Simulation summary

[ωB97M-V/SMD//B3LYP-D4] aqueous-phase, H2PO4⁻-mediated Si–N hydrolysis of the SiN_x cluster model Si(NH2)3-NHSiH3, 3 further explicit waters, etchant at 1 mol/L, associative path (remark: this method missed its lab check; the change with temperature is unreliable; another path, with a much lower barrier, may be taken instead; ωB97M-V's Si-N barriers are far below those from measured etch rates): maximum Gibbs energy rise from the reactants or any minimum to a later transition state at 80 °C = 46.0 kJ/mol, log10(k_Eyring/s⁻¹) per bond at 80 °C with 1 mol/L etchant = 6.1, maximum Gibbs energy rise from the reactants or any minimum to a later transition state at 160 °C = 61.1 kJ/mol, log10(k_Eyring/s⁻¹) per bond at 160 °C with 1 mol/L etchant = 5.6
[scalar-relativistic r²SCAN] an isolated pair of neutral Ru and Hg atoms, lowest electronic state found, relative to the separate atoms (remark: not checked against measurements): interaction potential at an internuclear distance of 2.6 Å = -0.388 eV
[HSE06-D3(BJ)//r²SCAN+rVV10] α-cristobalite SiO2(101) with 4.9 single silanols per nm², etch step (*O)SiF3 + H2(g) → *OH + SiHF3(g) (H2 breaking the last Si-O back bond; once the site has reacted with 2 HF), 1.63 nm² cell: E_LUMO − E_vac of the slab (after the step, any gaseous product desorbed) = -1.47 eV
[r²SCAN+rVV10] Al_5 cluster on bare TaN(100) with a distorted cubic structure of the substrate, unreacted with the surface (remark: this method missed its lab check; a larger cell may hold a lower, longer shape; the slab's magnetism may be an artefact; a soft, vacancy-free slab, unlike the real crystal): energy of the heaped or upright form less the flat-lying form = 0.30 eV
[RPBE on rescaled r²SCAN geometries] cubic nickel monoaluminide (Pm-3m), H bound to the Al vacancy, H next to 2 Ni and 2 Al, one Ni atom moved from its own site to a site of Al (remark: not checked against measurements; the lone vacancy reconstructs, with one Ni atom moved from its own site to a site of Al): vacancy trapping energy of interstitial hydrogen neglecting zero-point energy (positive when trapping is favorable) = 0.62 eV, E_b(H–vacancy) for interstitial H (positive = bound, incl. r²SCAN ZPE) = 0.61 eV
[ωB97M-V//ωB97X-D3(BJ)] dissociative ionization of gaseous NbCl5(PH3) into NbCl4(PH3) + Cl⁺ + 2 e⁻ by electron impact (remark: not checked against measurements): thermochemical threshold at 0 K = 15.74 eV
[DFT (r2SCAN)] hexagonal beryllium (P6_3/mmc), (11-20) facet, 15.8 Å slab, with a stepped cut in a cell of 3.57 × 7.84 Å, for the Be atom 1.10 Å below the outermost atom: minimum Be-Be distance = 2.182 Å
[rev-vdW-DF2] bare monoclinic ZrO2(-111), ordered monolayer of the carboxylic acid C9H18O2 (R-COOH → RCOO* + H*, R = octyl, H* on a surface anion), 4.51 molecules per nm², 2 per cell (remark: this kind of calculation missed its lab check; such changes were mostly too negative): work function shift ΔΦ on coating (vacuum-level step, excluding band bending) = -1.35 eV
[B2GP-PLYP-D3(BJ)//ωB97X-D3(BJ)] gas-phase dissociative ionization e⁻ + IrCp(CO)(CNMe) → IrCp(CO) + CNMe⁺ + 2 e⁻, CNMe: methyl isocyanide (remark: not checked against measurements; a ground state's spin is unsure): thermochemical threshold at 0 K = 14.57 eV
[ωB97X-D3(BJ)] gaseous TaCl3Br2⁻, doublet, anion of: dibromotrichlorotantalum: Hirshfeld charge q(Ta) = 0.38 e, minimum Hirshfeld charge on a single Cl atom = -0.33 e, maximum Cl partial atomic charge (Hirshfeld) = -0.22 e, minimum Hirshfeld charge on a single Br atom = -0.35 e, maximum Br partial atomic charge (Hirshfeld) = -0.26 e, unpaired spin population on tantalum from Hirshfeld analysis = 0.78
[harmonic transition-state theory on RPBE//rev-vdW-DF2] CH3CH2CH2(ads) → CH3CHCH2(ads) + H(ads) on the Mo(110) surface: log10 of the forward rate constant in s⁻¹ at 200 °C = 10.5, log10 of the forward rate constant in s⁻¹ at 300 °C = 10.9, log10 of the forward rate constant in s⁻¹ at 400 °C = 11.2, log10(k_rev/s⁻¹) at 300 °C, per site at unit coverages = 6.8
[ωB97M-V//ωB97X-D3(BJ)] gas-phase dissociation TaCl4(OtBu)⁺ → TaCl3(OtBu) + Cl⁺ (remark: not checked against measurements): dissociation energy at 0 K = 7.27 eV
[r²SCAN+rVV10] tetragonal P42/nmc ZrO2 with Ba substituting 6.25% of the cation sites and charge-compensating vacancies on 3.12% of the O sites, clamped to the polar phase's (111) plane at 0% biaxial strain, in its own lowest orientation, one quasi-random Zr30Ba2O62 cell (remark: not checked against measurements; the tetragonal cell is distorted, and is tetragonal only on average): mean electronic dielectric constant = 5.02
[scalar-relativistic Hartree-Fock] an isolated pair of neutral He and Os atoms, lowest electronic state found, relative to the separate atoms (remark: not checked against measurements): interaction potential at an internuclear distance of 0.1 Å = 9338.6 eV, interaction potential at an internuclear distance of 0.125 Å = 6376.6 eV, interaction potential at an internuclear distance of 0.15 Å = 4549.1 eV, interaction potential at an internuclear distance of 0.2 Å = 2517.2 eV, interaction potential at an internuclear distance of 0.25 Å = 1530.2 eV, interaction potential at an internuclear distance of 0.3 Å = 1002.5 eV
[ωB97M-V/SMD//B3LYP-D4] reaction of H2O with SiH(SiH3)3 in water to give SiH(OH)(SiH3)2 and SiH4, undissociated molecules at 1 mol/L in pure water, no explicit solvent (remark: checked against only a few measurements): Gibbs free energy of reaction at 25 °C = -60.4 kJ/mol, ΔE_elec of reaction = -42.9 kJ/mol
[HSE06 ΔSCF on r²SCAN+rVV10 geometries] Si0.5Ge0.5(100)(2×1) surface with one hydrogen atom bonded to each end of every dimer, surface Si atom (bonded to H, Si and 2 Ge; 0.1 Å below the surface's top heavy atom; one of 2 alike) (remark: one random arrangement of the alloy): Si 2p3/2 binding energy (referenced to the vacuum level, calibrated to one measured line) = 104.18 eV, Si 2p3/2 core-level shift with respect to the substrate line = 0.18 eV
[DFT (r2SCAN)] amorphous InGaZnO4 (a-InGaZnO4), O atom (bonded to 2 In and 1 Zn; 3.60 Å from the defect) at an O vacancy (charge +2; the missing O was bonded to 3 In and 1 Ga; nearest metals Ga at 2.2 Å, In at 2.2 Å, In at 2.3 Å, In at 2.6 Å and Ga at 3.4 Å) (remark: such values missed their lab check; a learned potential made the glass): ¹⁷O NMR quadrupolar coupling parameter C_Q = 3.80 MHz, η (EFG) = 0.35
[ωB97M-V/SMD//B3LYP-D4 with no outer waters and a literature proton hydration energy] aqueous half-reaction [Cu(H2NSO3)(H2O)5]⁺ + e⁻ ⇌ [Cu(H2NSO3)(H2O)3] + 2 H2O, ligand, in any protonation state: sulfamate (remark: this method missed its lab check; the method's mean absolute error on like measurements is 0.49 V): standard reduction potential E° versus the standard hydrogen electrode = 0.71 V
[RPBE//rev-vdW-DF2] CH4/HfN(100) with mixed Hf/N termination (remark: the same calculation in rev-vdW-DF2 missed its lab check; the program warned about an electronic state): adsorption energy (negative values indicate binding) = 0.14 eV
[scalar-relativistic r²SCAN] pair of neutral B and Mo atoms in vacuum, lowest electronic state found, positive if the Mo end is positive: dipole moment μ at an interatomic distance of 0.4 Å = 1.50 D, dipole moment μ at an interatomic distance of 0.45 Å = 1.80 D, dipole moment μ at an interatomic distance of 0.5 Å = 2.11 D, dipole moment μ at an interatomic distance of 0.6 Å = 2.69 D, dipole moment μ at an interatomic distance of 0.7 Å = 3.10 D, dipole moment μ at an interatomic distance of 0.8 Å = 3.34 D
[harmonic transition-state theory on r²SCAN+rVV10//rev-vdW-DF2] *RuCl2 + *H → *RuCl + *HCl on Ru(0001) (remark: the same calculation in rev-vdW-DF2 missed its lab check on barriers; only an estimate, as no saddle converged): log10 of the forward rate constant in s⁻¹ at 200 °C, per site at unit coverages = -7.0, log10 of the forward rate constant in s⁻¹ at 300 °C, per site at unit coverages = -3.1, log10 of the forward rate constant in s⁻¹ at 400 °C, per site at unit coverages = -0.4, log10(k_rev/s⁻¹) at 300 °C, per site at unit coverages = 11.6
[harmonic transition-state theory on optB88-vdW//rev-vdW-DF2] SiH3CH3(ads) → SiH2CH3(ads) + H(ads) on Si-terminated TaSi2(10-12) (remark: the same calculation in rev-vdW-DF2 missed its lab check on barriers; a reactant or product has no intact minimum): log10(k_rev/s⁻¹) at 300 °C, per site at unit coverages = 8.2
[PBE0-D3(BJ)//ωB97X-D3(BJ)] C2H5Cl(g) dissociating to CH2Cl(g) and CH3(g), parent molecule: chloroethane (remark: not checked against measurements): bond dissociation energy (BDE) at 0 K = 3.67 eV
[HSE06 on r²SCAN geometries] amorphous indium gallium zinc oxide with an atomic ratio of In:Ga:Zn = 10:1:1, Ga atom (bonded to 4 O at 1.83 to 1.89 Å), defect-free, quenched sample 3 (remark: such values missed their lab check; a learned potential made the glass; the sign means little, as η is near 1): NQCC C_Q for Ga-71 = 8.9 MHz
[ωB97X-D3(BJ)] vapor-phase SiH2Cl2 addition to WOCl4 producing W(SiH2ClO)Cl5: first reactant's Hirshfeld charge on tungsten = 0.69 e, d(Si–Cl) of the reacting bond in the second reactant = 2.04 Å, Mayer bond order (MBO) of the reactive Si–Cl bond in the second reactant = 1.18, Hirshfeld charge on Si in the second reactant = 0.35 e
[HSE06 on r²SCAN geometries] amorphous In-Ga-Zn oxide (In:Ga:Zn = 2:3:1), O atom (bonded to 2 Ga and 1 Zn; to 3 Ga without the defect; 3.20 Å from the defect) at an O vacancy holding one H (charge -1; as H on metal; the missing O was bonded to 1 In, 2 Ga and 1 Zn; nearest metals Zn at 1.5 Å, Ga at 1.8 Å, Ga at 2.1 Å, Zn at 2.6 Å and In at 3.6 Å) (remark: such values missed their lab check; a learned potential made the glass; metals trap two of the electrons, and in HSE06 such forms are almost never as stable as charge +1; the sign means little, as η is near 1): ¹⁷O NMR quadrupolar coupling parameter C_Q = 4.69 MHz
[ωB97M(2)//PBE0-D3(BJ)] gas-phase reaction InCl2(O2CH) → InHCl2 + CO2 (remark: not checked against measurements): enthalpy of activation, ΔH‡, at T = 298 K for one step = 163.8 kJ/mol
[ωB97M-V//ωB97X-D3(BJ)] gaseous CH2Br2, name: dibromomethane: ionisation energy (vertical) = 10.40 eV
[r²SCAN ΔSCF] amorphous HfO2 sandwiched between TiN(001) electrodes with 5.2 additional O atoms/nm², O atom (bonded to 1 Ti at 1.87 Å and 2 Hf at 2.18 to 2.20 Å; 2.8 Å from the defect's centre; 2.1 Å into the amorphous HfO2 from the electrode's outer plane) at Cl on N's site (in the electrode's outer plane) in a stack (remark: atoms' shifts narrowly missed their lab check; one small model of the interface; the stack has a lower, rebuilt form; includes a wider rearrangement of the stack; atoms move off their sites; the shift's zero is unsure by a few tenths of an eV): O 1s binding energy shift with respect to the average in defect-free amorphous HfO2 at 3–5.5 Å from the metal = 0.17 eV
[B3LYP-D4/C-PCM] second intermediate in the aqueous cleavage of the Si-Si bond of SiH-Si under the dimer of a nine-atom cage cut from Si(100) and capped with H (a cluster model of silicon) by OH⁻, 3 further explicit waters, etchant at 1 mol/L, associative path; at this point: with the bond broken and a new group on the center: distance between the central Si and the leaving Si = 3.994 Å, new-bond length d(Si–O) = 1.677 Å, new bond–leaving group bond angle = 51 degrees
[a mean-field microkinetic model on r²SCAN+rVV10//rev-vdW-DF2 (worse than guessing on published processes)] thermal ALD of Ir on Ir(211) using sequential pulses of CpIr(C2H4)2, O2 and H2, doses: 10 Pa for 2 s then 100 Pa for 10 s then 100 Pa for 10 s, with 5 s purges (remark: this model missed its lab check; every site acts as a step edge in the model; the precursor already loosens a ligand as it lands; the model has no sink for the precursor's carbon, so any that stays limits growth; self-limited growth): net Ir deposition per ALD cycle at 300 °C = 3.8 atoms/nm², net Ir deposition per ALD cycle at 400 °C = 2.2 atoms/nm²
[rev-vdW-DF2 on r²SCAN+rVV10 geometries] hydrogenated amorphous silicon nitride (SiN:H) with 20% H (modelled as Si44N62H26), reaction Si-N + NH3 → Si-NH2 + H-N of one molecule with one Si-N bond, at one 1.78 Å bond picked for a low transition state, with the attacked Si bonded to 1 H and 3 N, and the leaving N to 3 Si at angles of 107° and 120° to the bond (remark: the same calculation in r2SCAN+rVV10 missed its lab check on reaction energies; the glass is a bond-switching model): ΔE_rxn (vs. free molecule + empty glass, negative = favourable) = -0.71 eV